Simulation summary

At the harmonic transition-state theory on optB88-vdW//rev-vdW-DF2 level, CH<sub>2</sub>OH(ads) → HCHO(ads) + H(ads) on Al-terminated Al<sub>3</sub>Ti(110) (remark: the same calculation in rev-vdW-DF2 missed its lab check on barriers) shows a log10(k<sub>f</sub>/s⁻¹) at 200 °C of 7.7, a log10(k<sub>f</sub>/s⁻¹) at 300 °C of 8.5, a log10(k<sub>f</sub>/s⁻¹) at 400 °C of 9.1 and a log10(k<sub>rev</sub>/s⁻¹) at 300 °C, per site at unit coverages of 4.1.
According to LAK on r2SCAN geometries, an In atom (bonded to 4 O at 2.03 to 2.11 Å) in amorphous InGaZnO4 of low density (5.24 g/cm³) (defect-free, quenched sample 1) (remark: such values missed their lab check, which had only other elements; a learned potential made the glass) has a QCC C_Q for In-115 of 268 MHz.
At the PBE0-D3(BJ)//ωB97X-D3(BJ) level, the dissociative (e,2e) reaction of gas-phase PO yielding P⁺ and atomic O (remark: not checked against measurements) shows a thermochemical threshold E<sub>th</sub>(0 K) of 16.46 eV.
At the r²SCAN level, an O atom (bonded to 3 In and 1 Ga; 1.86 Å from the defect) at an O vacancy (charge +2; the missing O was bonded to 2 In and 1 Ga; nearest metals Ga at 1.9 Å, In at 2.2 Å, In at 2.2 Å, In at 3.4 Å and In at 3.8 Å) in amorphous In-Ga-Zn oxide (In:Ga:Zn = 3:1:1) (remark: such values missed their lab check; a learned potential made the glass; includes a lasting rearrangement of the glass) shows a C_Q (e²qQ/h) of ¹⁷O of 3.18 MHz and an EFG tensor asymmetry of 0.20.
According to PBEsol on HSE06 geometries, substitutional germanium on the aluminum site in w-AlN (charge 0, spin 1/2, about Cs symmetry, nucleus: Ge with 4 N at 1.97 to 2.00 Å, part of the defect and with the most spin) (remark: this charge is never the stable one; the isotropic part lacks core polarization) has an isotropic component of the germanium-73 hyperfine tensor of -541 MHz and a uniaxial part (A∥ − A<sub>iso</sub>)/2 of the Ge-73 hyperfine tensor of -4.77 MHz.
At the r2SCAN + Boltzmann transport with a constant mean free path level, rhombohedral Li-In compound Li<sub>3</sub>In<sub>2</sub> (space group R-3m) (r2SCAN-optimized geometry) (remark: this method missed its lab check) shows an effective carrier density derived from the magnitude of the averaged Hall coefficient at 295 K of 1.74 ×10²² cm⁻³ and a ratio of Hall mobility to mean free path (in nm) at 295 K of 2.09 cm²/Vs.
At the HSE06 on r2SCAN+rVV10 geometries level, polar orthorhombic (Pca21) Hf<sub>0.5</sub>Zr<sub>0.5</sub>O<sub>2</sub> with Ga on 6.25% of the cation sites and compensating vacancies on 1.56% of the O sites ((001) film, biaxial strain ε = 0%, one Hf<sub>15</sub>Zr<sub>15</sub>Ga<sub>2</sub>O<sub>63</sub> quasirandom cell, lowest-lying unconstrained +P to −P path found, 32 f.u.) (remark: not checked against measurements) shows a ferroelectric switching barrier of 25.2 meV per formula unit.
At the HSE06 (partly with r2SCAN force constants) + T-matrix and Boltzmann transport level, interstitial Mo in C (space group Fd-3m) (neutral) (remark: the same calculation in r2SCAN missed its lab check; rough, as it's largely extrapolated to long waves; from a small supercell, whose images affect the defect strongly) shows a phonon thermal conductivity at room temperature and a defect density of 1 × 10²¹ cm⁻³ of 123 W/(m·K).
At the r2SCAN + T-matrix and Boltzmann transport level, substitutional tungsten on the boron site in c-BN (defect charge +1, spin moment 2 μ<sub>B</sub>, concentration 1·10²⁰ cm⁻³, neglecting scattering by free electrons and holes) (remark: this method missed its lab check on dopants that give free carriers; the defect's scattering is probably a little low; leaves out scattering by the defect's spin or reorientation) shows an average defect scattering rate of 3 THz phonons from the force-constant difference alone of 0.51 ns⁻¹, an average defect scattering rate of 4 THz phonons from the force-constant difference alone of 1.8 ns⁻¹, an average defect scattering rate of 6 THz phonons from the force-constant difference alone of 14 ns⁻¹, an average defect scattering rate of 8 THz phonons from the force-constant difference alone of 98 ns⁻¹, an average defect scattering rate of 12 THz phonons from the force-constant difference alone of 220 ns⁻¹ and an average defect scattering rate of 16 THz phonons from the force-constant difference alone of 130 ns⁻¹.
According to CCSD(T)//ωB97X-D3(BJ), the reaction of TiBr<sub>4</sub> with SiH<sub>4</sub> to form Ti(SiH<sub>3</sub>)Br<sub>3</sub> and HBr in the gas phase (remark: not checked against measurements; its basis overbinds saddles with such heavy atoms, so the barrier is probably too low) has an enthalpy barrier at 298 K with respect to the free reactants on the singlet potential energy surface of 195.6 kJ mol⁻¹.
According to RPBE//rev-vdW-DF2, the RhO(hfac) species adsorbed on a (211)-oriented rhodium surface (hfac: hexafluoroacetylacetonate) (remark: the same calculation in rev-vdW-DF2 missed its lab check) has a reaction energy of formation from solid rhodium and the gases H<sub>2</sub>O, CH<sub>4</sub>, HF and H<sub>2</sub> of 12.21 eV.
According to PBEsol + Landauer transport, the Σ77 (8-23)[11-2] symmetric tilt grain boundary in fcc Cu (remark: the same calculation in r2SCAN missed its lab check) has a RA of 0.142 fΩ m², an electron reflection coefficient R (mean) of 14.0 % and a Landauer conductance per unit area of 0.9811 ×10¹⁵ S/m².